{"compound": "gas-phase reaction between MoO2F2 and SiF2 yielding the insertion product MoO2(SiF3)F", "method": "r2SCAN-D4//ωB97X-D3(BJ)", "remark": "the same calculation in ωB97M-V missed its lab check on transition metals' reaction enthalpies; a species has a lower, rearranged form", "ΔHr(T = 298 K) [kJ mol⁻¹]": -160.5}
{"compound": "metathesis reaction HfF4 + AlI3 → HfF3I + AlFI2 in the gas phase", "method": "r2SCAN-D4//ωB97X-D3(BJ)", "remark": "not checked against measurements", "ΔHr(T = 298 K) [kJ mol⁻¹]": 3.5}
{"compound": "gas-phase reaction AlH2(MeCp) → AlH + cyclo[C(CH3)CHCH2CHCH]", "method": "r2SCAN-D4//PBE0-D3(BJ)", "remark": "not checked against measurements", "ΔHr(T = 298 K) [kJ mol⁻¹]": 230.2}
{"compound": "the gas-phase oxidative addition Ir(acac) + SiH2Cl2 → Ir(SiH2Cl)(acac)Cl", "system": "acac: acetylacetonate", "method": "ωB97M-V//ωB97X-D3(BJ)", "remark": "this method missed its lab check on transition metals' reaction enthalpies", "ΔHr(T = 298 K) [kJ mol⁻¹]": -241.4, "ΔG_rxn (100 °C, 1 bar) [kJ mol⁻¹]": -179.9, "ΔG_rxn (200 °C, 1 bar) [kJ mol⁻¹]": -162.1, "ΔG_rxn (300 °C, 1 bar) [kJ mol⁻¹]": -144.4, "ΔG_rxn (400 °C, 1 bar) [kJ mol⁻¹]": -126.7}
{"compound": "gas-phase reaction between NbCl5 and atomic H yielding NbCl4 and HCl by abstraction", "method": "PW6B95-D3(BJ)//ωB97X-D3(BJ)", "remark": "the same calculation in ωB97M-V missed its lab check on transition metals' reaction enthalpies", "ΔHr(T = 298 K) [kJ mol⁻¹]": -146.8}
{"compound": "gas-phase reaction La(OtBu)3 + NH3 → La(NH2)(OtBu)2 + tBuOH", "method": "ωB97M(2)//PBE0-D3(BJ)", "remark": "not checked against measurements", "298 K reaction enthalpy [kJ mol⁻¹]": 92.8}
{"compound": "the gas-phase reaction Si(OMe)3(StBu) → Si(OMe)3(SH) + Me2C=CH2", "method": "ωB97M-V//PBE0-D3(BJ)", "remark": "not checked against measurements", "298 K reaction enthalpy [kJ mol⁻¹]": 75.8, "reaction Gibbs free energy at 298 K and 1 bar [kJ mol⁻¹]": 18, "reaction Gibbs free energy at 500 K and 1 bar [kJ mol⁻¹]": -24, "reaction Gibbs free energy at 700 K and 1 bar [kJ mol⁻¹]": -65}
{"compound": "the gas-phase ligand exchange GeCl4 + Si2H6 → GeHCl3 + SiH3SiH2Cl", "method": "PBE0-D3(BJ)//ωB97X-D3(BJ)", "remark": "not checked against measurements", "ΔHr(T = 298 K) [kJ mol⁻¹]": -26.2}
{"compound": "gas-phase reaction Al(N(CH3)2)2Br → Al(N(CH3)2)(CH3N)Br + CH3", "method": "CCSD(T)//PBE0-D3(BJ)", "remark": "not checked against measurements", "ΔHr(T = 298 K) [kJ mol⁻¹]": 364.6}
{"compound": "gas-phase reaction between ZrCl4 and SiH2 yielding the insertion product Zr(SiH2Cl)Cl3", "method": "PW6B95-D3(BJ)//ωB97X-D3(BJ)", "remark": "the same calculation in ωB97M-V missed its lab check on transition metals' reaction enthalpies; the bond is only partly broken in the product", "ΔHr(T = 298 K) [kJ mol⁻¹]": -139.3}
{"compound": "gas-phase reaction BHF2 → BF2 + H", "method": "ωB97M(2)//PBE0-D3(BJ)", "remark": "not checked against measurements", "ΔHr(T = 298 K) [kJ mol⁻¹]": 454.3}
{"compound": "gas-phase reaction Al(N(CH3)2)2Cp → Al(N(CH3)2)2 + Cp", "method": "r2SCAN-D4//PBE0-D3(BJ)", "remark": "not checked against measurements", "ΔHr(T = 298 K) [kJ mol⁻¹]": 301.0}
{"compound": "the gas-phase reaction MoO2F2 → MoO2F + F", "method": "ωB97M-V//PBE0-D3(BJ) in PySCF", "ΔHr(T = 298 K) [kJ mol⁻¹]": 542.6}
{"compound": "gas-phase reaction RhCl(CO)2 → RhCl(CO) + CO", "method": "ωB97M-V//PBE0-D3(BJ)", "remark": "not checked against measurements; unsure, as CCSD(T) disagrees; spin-orbit coupling is treated only roughly", "ΔHr(T = 298 K) [kJ mol⁻¹]": 166.5}
{"compound": "gas-phase reaction between WCl5 and SiF2 yielding the insertion product W(SiClF2)Cl4", "method": "r2SCAN-D4//ωB97X-D3(BJ)", "remark": "the same calculation in ωB97M-V missed its lab check on transition metals' reaction enthalpies; strong spin-orbit coupling is left out", "ΔHr(T = 298 K) [kJ mol⁻¹]": -160.6}
{"compound": "gas-phase reaction Si3H8 + HF → SiH(SiH3)2F + H2", "method": "PBE0-D3(BJ)", "298 K reaction enthalpy [kJ mol⁻¹]": -85.9, "ΔS(298 K, 1 bar) for the reaction [J/(mol K)]": -16}
{"compound": "gas-phase reaction Ru(Me-amd)2(CO)2 → Ru(Me-amd)(CO)2 + Me-amd", "system": "Me-amd: N,N'-dimethylacetamidinate", "method": "optB88-vdW//PBE0-D3(BJ)", "remark": "not checked against measurements", "ΔHr(T = 298 K) [kJ mol⁻¹]": 310.6}
{"compound": "protonolysis reaction TiCl4(g) + HCOOH(g) → Ti(HCOO)Cl3(g) + HCl(g)", "method": "PBE0-D3(BJ)//ωB97X-D3(BJ)", "remark": "the same calculation in ωB97M-V missed its lab check on transition metals' reaction enthalpies", "ΔHr(T = 298 K) [kJ mol⁻¹]": 25.4}
{"compound": "the gas-phase abstraction Ru(CH2CHCHCH2)(PhEt) + Cl → Ru(cyclo[C(CH2CH2)CHCHCHCHCH])(CH2CHCHCH2) + HCl", "system": "PhEt: ethylbenzene", "method": "ωB97M-V//ωB97X-D3(BJ)", "remark": "this method missed its lab check on transition metals' reaction enthalpies", "ΔHr(T = 298 K) [kJ mol⁻¹]": -9.1, "ΔG_rxn (100 °C, 1 bar) [kJ mol⁻¹]": -19.3, "ΔG_rxn (200 °C, 1 bar) [kJ mol⁻¹]": -22.6, "ΔG_rxn (300 °C, 1 bar) [kJ mol⁻¹]": -26.1, "ΔG_rxn (400 °C, 1 bar) [kJ mol⁻¹]": -29.6}
{"compound": "the gas-phase abstraction Ru(dmpd)2 + CH3 → Ru(CH3C(CH2)CHC(CH2)CH2)(dmpd) + CH4", "system": "dmpd: 2,4-dimethylpentadienyl", "method": "PW6B95-D3(BJ)//ωB97X-D3(BJ)", "remark": "the same calculation in ωB97M-V missed its lab check on transition metals' reaction enthalpies", "ΔHr(T = 298 K) [kJ mol⁻¹]": -33.0}
{"compound": "gas-phase reaction Pd(iPr-amd)2 + H2O → Pd(OH)(iPr-amd) + HiPr-amd", "system": "iPr-amd: N,N'-diisopropylacetamidinato", "method": "r2SCAN-D4//PBE0-D3(BJ)", "remark": "not checked against measurements", "298 K reaction enthalpy [kJ mol⁻¹]": 99.6}
{"compound": "gas-phase reaction AlCl2(NHEt) → AlCl2(NH2) + C2H4", "method": "ωB97M-V//PBE0-D3(BJ)", "remark": "not checked against measurements", "298 K reaction enthalpy [kJ mol⁻¹]": 63.3, "reaction Gibbs free energy at 298 K and 1 bar [kJ mol⁻¹]": 19, "reaction Gibbs free energy at 500 K and 1 bar [kJ mol⁻¹]": -14, "reaction Gibbs free energy at 700 K and 1 bar [kJ mol⁻¹]": -47}
{"compound": "protonolysis reaction AlF3(g) + HCOOH(g) → Al(HCOO)F2(g) + HF(g)", "method": "CCSD(T)//ωB97X-D3(BJ)", "ΔHr(T = 298 K) [kJ mol⁻¹]": -36.4}
{"compound": "gas-phase reaction InMe3 + H2S → InMe2(SH) + CH4", "method": "ωB97M(2)//PBE0-D3(BJ)", "remark": "not checked against measurements", "298 K reaction enthalpy [kJ mol⁻¹]": -126.6}